Calculated properties

- In-Ga-Zn oxide (amorphous, 1:2:1 metal atomic ratio), Ga atom (neighbours O at 1.86, 1.89, 1.98 and 2.07 Å; H at 1.65 Å; nearest metal Zn at 3.01 Å; 1.65 Å from the defect) at an O vacancy with one H 3.3 Å away (charge -1; as H on metal; the missing O was bonded to 2 Ga and 1 Zn; the metals nearest to the vacant site are In at 1.5 Å, Ga at 1.8 Å, Zn at 2.1 Å, In at 3.2 Å and Ga at 3.3 Å): LAK ΔSCF on r2SCAN geometries (remark: not checked against measurements; a learned potential made the glass; metals trap two of the electrons, and in HSE06 such forms are almost never as stable as charge +1; without the cell's charged background, about 0.2 eV higher per unit of positive charge) Ga 2p core-level binding energy shift relative to the Ga average in the defect-free film -0.21 eV
- amorphous In-Ga oxide (In:Ga = 2:1), O atom (bonded to 2 In and 2 Ga; 3.44 Å from the defect) at interstitial H (charge -1; as a hydroxyl; nearest metals Ga at 2.6 Å, In at 2.7 Å, In at 2.7 Å, In at 2.8 Å and Ga at 3.0 Å): r2SCAN (remark: such values missed their lab check; a learned potential made the glass; it may ionize in a larger cell; metals trap two of the electrons, and in HSE06 such forms are almost never as stable as charge +1) ¹⁷O quadrupolar coupling constant C_Q 1.95 MHz, η (EFG) 0.75
- monoclinic ZrO2 [P21/c], In on Zr's site, charge -1, no free-carrier scattering, 1e20 defects/cm³: HSE06 (partly with r2SCAN force constants) + T-matrix and Boltzmann transport (remark: the same calculation in r2SCAN missed its lab check on dopants that give free carriers; the defect's scattering is probably a little low; the host's anharmonic force constants fit less well than usual) average rate of phonon scattering by defects at 3 THz 27 ns⁻¹, average rate of phonon scattering by defects at 4 THz 47 ns⁻¹, average rate of phonon scattering by defects at 6 THz 39 ns⁻¹
- Ga dangling bond (backed by three As) with added OH near the interface of Al2O3 on In0.5Ga0.5As(110), 1.1 Å inside In₀.₅Ga₀.₅As from interface 1, the top In₀.₅Ga₀.₅As (110) surface capped by Al₂O₃: HSE06 (remark: one site in one model; the passivant also bonds to other atoms) net spin magnetic moment in charge state 0 0.00 μ_B
- rutile titanium dioxide [P4₂/mnm, no. 136], Tc(Ti), charge +2, spin 1/2, about C2 symmetry, nucleus: O with 3 Ti at 1.93 to 1.97 Å, 5.45 Å from the atom with the most spin, mean of 4 alike: PBEsol on HSE06 geometries ¹⁷O A_iso -2.53 MHz, ¹⁷O dipolar hyperfine coupling T (A∥ = a_iso + 2T) -0.08 MHz, ¹⁷O quadrupole coupling constant 1.03 MHz, ∫(ρ↑ − ρ↓) dV over the atom's Voronoi cell 0.001 electrons
- cubic purple plague [Fm-3m, no. 225], isolated 1.7 nm thick (110) slab, thickness of 8 atomic planes: RPBE on rescaled r2SCAN geometries (remark: not checked against measurements) formation energy per atom relative to the parent bulk crystal at 0 K 0.140 eV atom⁻¹, excess energy normalized by the nominal surface area at 0 K 1.03 J/m2
- diamond cubic silicon, Te(Si)-Oᵢ, total magnetization (μB): 1 for q = +1, 0 for q = 0: HISS (remark: depends on the cell's size; this method missed its lab check) E(0/1+) - E_VBM 1.33 eV, E_CBM - E(0/1+) 0.09 eV
- hydroxylated monoclinic HfO2(001), with 7.6 bridging OH per nm², band of the antisymmetric Hf-O stretch of O bonded to three Hf (mixed with the skeletal bend at Hf bonded to three Cl and three O; the lower in wavenumber of 2 such; one mode per cell) at the reacting site before the step O-H* + O-HfCl3* → (O)2HfCl2* + HCl (earlier: HfCl4 binds at O-H and loses Cl as HCl; one surface proton had also moved), 1.1 nm² cell: rev-vdW-DF2 (remark: such values missed their lab check in r2SCAN+rVV10; less sure, as it couples to atoms that were held) band position (harmonic approximation) 584 1/cm